Simulation summary

When a surface Hf atom (bonded to 6 O, and to Cl of the adsorbate; 1.1 Å below the adsorbate-free surface's top heavy atom) beside reacted TiCl4 (split into Cl3Ti (on Hf and O) and Cl (on Hf)) on pristine (001) facet of m-HfO2 (coverage 0.95 per nm²) is calculated with HSE06 ΔSCF on r²SCAN+rVV10 geometries (remark: its lab check passed, but had no case like this; the surface is metastable, as it has a lower form; other products may be lower; less sure for a transition metal in a compound), the core-level Hf 4f7/2 binding-energy shift (relative to the substrate's own line) is -0.17 eV.

When a Hf atom (in C6H20Hf2N3O3; bonded to 3 O, and to 2 O of the surface) of the adsorbed product of the step Hf-O-H* + Hf(NMe2)4 → Hf-O-Hf(NMe2)3* + HNMe2 (earlier: HfCl4 binds at O-H and loses Cl as HCl, then H2O replaces the grafted group's Cl with OH, releasing HCl (three times)) on α-cristobalite SiO2(101) surface with 4.9 single silanol groups per nm² (coverage 0.61 per nm²) is calculated with HSE06 ΔSCF on r²SCAN+rVV10 geometries (remark: not checked against measurements; the product may have lower forms; less sure, as electrons probably drifted into a level that the hole pulls down; less sure for a transition metal in a compound), the core-level Hf 4f7/2 binding-energy shift (relative to Hf bonded to 4 N in gaseous Hf(NMe2)4) is 2.28 eV.

When a Hf atom (in C11H22HfN3; bonded to 3 N and C, and to Ru and Al of the surface) of reacted HfCp(NMe2)3 (split into C11H22HfN3 (on Al and Ru) and H (on Ru)) on RuAl(110) (clean surface) (coverage 1.00 per nm²) is calculated with PBEsol ΔSCF on r²SCAN+rVV10 geometries (remark: not checked against measurements; other products may be lower; less sure for a transition metal in a compound), the core-level Hf 4f7/2 binding-energy shift (relative to Hf bonded to 3 N and 5 C in gaseous HfCp(NMe2)3, after adding the adsorbate-free surface's work function) is -0.39 eV.

We ran PBEsol ΔSCF on r²SCAN+rVV10 geometries on a Hf atom (bonded to 4 Cl, and to Ge of the surface) of intact adsorbed HfCl4 on Ge(100)-p(2×2) (clean, buckled dimers) (coverage 0.78 per nm²) (remark: not checked against measurements; less sure, as electrons probably drifted into a level that the hole pulls down; less sure for a transition metal in a compound) and found that its core-level Hf 4f7/2 binding-energy shift (relative to Hf bonded to 4 Cl in gaseous HfCl4) is -2.81 eV.

We ran r²SCAN ΔSCF on r²SCAN+rVV10 geometries on a Hf atom (in Cl3Hf; bonded to 3 Cl, and to 2 N of the surface) of the adsorbed product of the step N-H* + HfCl4 → N-HfCl3* + HCl on Si(100)-(2×1) with one NH2 and one H coadsorbed on each dimer in a non-alternating arrangement along the row (coverage 0.85 per nm²) (remark: not checked against measurements; the product may have lower forms; less sure, as electrons probably drifted into a level that the hole pulls down; less sure for a transition metal in a compound) and found that its core-level Hf 4f7/2 binding-energy shift (relative to Hf bonded to 4 Cl in gaseous HfCl4) is -3.49 eV and its final-state (screening) part of the Hf 4f7/2 shift (relative to Hf bonded to 4 Cl in gaseous HfCl4) is -1.68 eV.

When a Hf atom (bonded to 4 N, and to 3 Co of the surface) of intact adsorbed Hf(NMe2)4 on adsorbate-free (111) surface of CoSi2 with Si/Co/Si as its top three atomic layers (coverage 0.91 per nm²) is calculated with r²SCAN ΔSCF on r²SCAN+rVV10 geometries (remark: not checked against measurements; less sure for a transition metal in a compound), the core-level Hf 4f7/2 binding-energy shift (relative to Hf bonded to 4 N in gaseous Hf(NMe2)4, after adding the adsorbate-free surface's work function) is 0.90 eV, the initial-state part of the Hf 4f7/2 shift (relative to Hf bonded to 4 N in gaseous Hf(NMe2)4, after adding the adsorbate-free surface's work function) is 3.36 eV and the final-state (screening) part of the Hf 4f7/2 shift (relative to Hf bonded to 4 N in gaseous Hf(NMe2)4, after adding the adsorbate-free surface's work function) is -2.46 eV.

We ran r²SCAN ΔSCF on r²SCAN+rVV10 geometries on a Hf atom (bonded to 4 Cl and H) of intact adsorbed HfCl4 on hydrogen-passivated Si0.5Ge0.5(100)-2×1 surface (one H on each dimer atom) (coverage 0.82 per nm²) (remark: not checked against measurements; one random arrangement of the alloy; less sure, as electrons probably drifted into a level that the hole pulls down; less sure for a transition metal in a compound) and found that its core-level Hf 4f7/2 binding-energy shift (relative to Hf bonded to 4 Cl in gaseous HfCl4) is -1.94 eV and its final-state (screening) part of the Hf 4f7/2 shift (relative to Hf bonded to 4 Cl in gaseous HfCl4) is -1.58 eV.

When a Hf atom (in Cl3Hf; bonded to 3 Cl, and to 2 O of the surface) of the adsorbed product of the step O-H* + HfCl4 → O-HfCl3* + HCl on hydroxylated anatase TiO2(001), with 4.7 terminal OH per nm² (coverage 0.78 per nm²) is calculated with r²SCAN ΔSCF on r²SCAN+rVV10 geometries (remark: not checked against measurements; the real surface's full reconstruction is left out; the product may have lower forms; less sure for a transition metal in a compound), the core-level Hf 4f7/2 binding-energy shift (relative to Hf bonded to 4 Cl in gaseous HfCl4) is -1.92 eV, the initial-state part of the Hf 4f7/2 shift (relative to Hf bonded to 4 Cl in gaseous HfCl4) is -0.76 eV and the final-state (screening) part of the Hf 4f7/2 shift (relative to Hf bonded to 4 Cl in gaseous HfCl4) is -1.16 eV.